DFT results

## In1 Mg1 Rh4 Sc2 (R-3m, no. 166)
DFT (r2SCAN) results
worst-axis resistivity scaling figure of merit ρ0 × λ: 16.8 ×10⁻¹⁶ Ω m²

## Bi2 Cu1 Y6 (P-62m, no. 189)
r2SCAN+rVV10 results
worst-axis resistivity scaling figure of merit ρ0 × λ: 64.1 ×10⁻¹⁶ Ω m²
transport spin polarization: 69 %

## Ba1 Ga4 In2 (Immm, no. 71)
DFT (r2SCAN) results
worst-axis resistivity scaling figure of merit ρ0 × λ: 34.8 ×10⁻¹⁶ Ω m²

## As1 Ga1 Ru2 (P4/mmm, no. 123)
DFT (r2SCAN) results
worst-axis resistivity scaling figure of merit ρ0 × λ: 16.6 ×10⁻¹⁶ Ω m²

## Ir5 Mo1 Ti6 (Cmmm, no. 65)
DFT (r2SCAN) results
worst-axis resistivity scaling figure of merit ρ0 × λ: 17.4 ×10⁻¹⁶ Ω m²

## Co1 Sc1 Sn2 (Cmcm, no. 63)
DFT (r2SCAN) results
worst-axis resistivity scaling figure of merit ρ0 × λ: 28.7 ×10⁻¹⁶ Ω m²
transport spin polarization: 20 %

## Au6 Si2 Y1 (P4/mmm, no. 123)
DFT (r2SCAN) results
worst-axis resistivity scaling figure of merit ρ0 × λ: 15.1 ×10⁻¹⁶ Ω m²

## TbCoSi (Pnma)
DFT (r2SCAN) results
worst-axis resistivity scaling figure of merit ρ0 × λ: 27.7 ×10⁻¹⁶ Ω m²